DFT results

Within HSE06, a Hg_Si center in 4H-CSi (4H polytype, charge -1, spin 1/2, on the hexagonal site of Si, about C1 symmetry, nucleus: C with 3 Si at 1.84 to 1.85 Å and 1 Hg at 2.22 Å, with the most spin) is found to have a smallest-magnitude principal value of the ¹³C hyperfine tensor of -0.34 MHz, a ¹³C hyperfine principal value A_2 (intermediate in magnitude) of -0.53 MHz, a ¹³C hyperfine principal value A_zz (largest in magnitude) of 114 MHz and a part of the ¹³C hyperfine constant a_iso due to core-electron spin polarization of -44.5 MHz.